## Sc$_{4}$Ag$_{2}$NiAl (R$\bar{3}$m)
AM05 results
density of electronic states g(E) within roughly 0.2 eV on either side of the Fermi level: 0.808 states/eV per atom

## B20 MnSi (P213)
PBEsol+DMFT results
highest long-lived on-site d-electron moment in the paramagnetic (PM) phase: 0.631 μB
largest instantaneous d-shell magnetic moment: 1.943 μB
effective mass enhancement: 1.772